DFT results

DFT-HSE06 run on molybdenum bismuth fluoride MoBiF₆ (#148), neutral Bi_Mo center, 32-atom supercell finished: computed largest eigenvalue gap in the neighborhood of the Fermi level = 3.482 eV, computed electronic gap between occupied and empty levels = 3.482 eV, cell spin magnetic moment = 9 μ_B, maximum spin magnetic moment on a single atom = 1.998 μ_B
HISS run on manganese zinc titanium oxide MnZnTi₂O₆ (#146), neutral Zn_Ti center (site 2 of 2), 40-atom supercell (remark: doubtful) finished: computed largest eigenvalue gap in the neighborhood of the Fermi level = 2.429 eV
HSE12 run on Mg₂Cd₃SSe₄ (#44), As_Se center (next to 1 Cd and 3 Mg), site fraction 1/12 (remark: doubtful) finished: computed largest eigenvalue gap in the neighborhood of the Fermi level = 1.362 eV
DFT-r2SCAN run on Li₂MgGeS₄ (#82), Ga_Ge center, site fraction 1/5 finished: computed largest eigenvalue gap in the neighborhood of the Fermi level = 3.304 eV, computed electronic gap between occupied and empty levels = 0.000 eV